First-principles data

Q: What does r²SCAN give for the (010) surface plane of VTiO4 (space group Imm2) (film thickness 3.8 Å) (remark: doubtful)?
A: The largest atomic spin magnetic moment is 0.752 Bohr magnetons.

Task: estimate the r²SCAN+rVV10 result for NiLa2GeO6 (space group C2/m) (remark: not the ground state).
Answer: largest atomic spin magnetic moment 1.675 Bohr magnetons

Q: What does HSE06 give for a Ni_i^{0} center in NiCu2SiO5 (space group C2/m) (36-atom simulation cell)?
A: The largest atomic spin magnetic moment is 1.748 Bohr magnetons.

Task: estimate the rVV10 result for a neutral Cl vacancy (site 2 of 2) in MoO2Cl2 (space group Cc) (30-atom cell) (remark: doubtful: the result may have an error that comes from the set-up or the analysis).
Answer: largest atomic spin magnetic moment 0.311 Bohr magnetons

Q: What does HSE06 give for a Ba_Rb center (10-fold site) in CoRb5TeO2 (space group P4/mmm) (sublattice concentration 1/20)?
A: The largest atomic spin magnetic moment is 2.023 Bohr magnetons.

Task: estimate the EV93 result for the (11-20) surface plane of hexagonal perovskite VCsCl3 (film thickness 10.8 Å) (remark: not the ground state).
Answer: largest atomic spin magnetic moment 2.647 Bohr magnetons

Q: What does r²SCAN+rVV10 give for F substituting for O (site 3 of 4) in Pb2MoO5 (space group C2/m) (1 in 20) (remark: doubtful: differences from other cells or methods may come from unequal k-meshes, smearings or other settings)?
A: The largest atomic spin magnetic moment is 0.413 Bohr magnetons.

Task: estimate the r²SCAN result for the (10-11) surface of Ag2Cr2TiSe6 (space group P-31m) (8.3 Å film).
Answer: largest atomic spin magnetic moment 3.067 Bohr magnetons

Q: What does r²SCAN+rVV10 give for VCs2F6 (space group Fm-3m) (remark: doubtful: the run may have ended in a false, metastable or unconverged electronic or spin state)?
A: The largest atomic spin magnetic moment is 0.869 Bohr magnetons.

Task: estimate the PBEsol result for the (11-20) surface plane of GdKS2 (space group R-3m) (film thickness 6.1 Å).
Answer: largest atomic spin magnetic moment 6.924 Bohr magnetons

Q: What does OFR2 give for Ni2ZnBa3O6 (space group C2)?
A: The largest atomic spin magnetic moment is 1.478 Bohr magnetons.

Q: What does HSE06 give for VZnLa2O6 (space group R-3)?
A: The largest atomic spin magnetic moment is 0.835 Bohr magnetons.

Q: What does HSEsol give for NbSmO4 (space group C2/c)?
A: The largest atomic spin magnetic moment is 4.899 Bohr magnetons.

Q: What does HSE06 give for an Ir_Sr center in SnSrO3 (space group Imma) (sublattice concentration 1/8) (remark: doubtful: the result may have an error that comes from the set-up or the analysis)?
A: The largest atomic spin magnetic moment is 2.245 Bohr magnetons.

Q: What does r²SCAN give for the (010) surface plane of Ni3TlO6 (space group C2/m) (film thickness 8.4 Å)?
A: The largest atomic spin magnetic moment is 0.808 Bohr magnetons.

Q: What does HSE06+D3(BJ) give for a nanosheet of RuCuBr6 (space group C2/m) (1L)?
A: The largest atomic spin magnetic moment is 1.428 Bohr magnetons.

Q: What does HSE06 give for a Zr_Y center in double perovskite OsYBa2O6 (sublattice concentration 1/4) (remark: not the ground state; doubtful: differences from other cells or methods may come from unequal k-meshes, smearings or other settings)?
A: The largest atomic spin magnetic moment is 1.892 Bohr magnetons.

Q: What does PBEsol give for the (10-10) surface plane of NiSn2F6 (space group P-3) (film thickness 20.3 Å)?
A: The largest atomic spin magnetic moment is 1.652 Bohr magnetons.

Q: What does HSE12 give for the (10-10) surface of KFeMo2O8 (space group P-3m1) (9.8 Å film)?
A: The largest atomic spin magnetic moment is 3.199 Bohr magnetons.

Q: What does SOGGA give for SrCuCrS3 (space group P21/m)?
A: The largest atomic spin magnetic moment is 2.875 Bohr magnetons.

Q: What does r²SCAN give for VNbO4 (space group P2/c)?
A: The largest atomic spin magnetic moment is 1.595 Bohr magnetons.

Task: estimate the DD-RSH-CAM result for Mo2TlO2Cl7 (space group Pmmn).
Answer: largest atomic spin magnetic moment 1.002 Bohr magnetons

Task: estimate the r²SCAN+D3(BJ) result for a neutral H vacancy in Fr2PdH6 (space group Fm-3m) (36-atom cell) (remark: doubtful: differences from other cells or methods may come from unequal k-meshes, smearings or other settings).
Answer: largest atomic spin magnetic moment 0.189 Bohr magnetons

Task: estimate the OFR2 result for UNCl (space group P4/nmm).
Answer: largest atomic spin magnetic moment 1.947 Bohr magnetons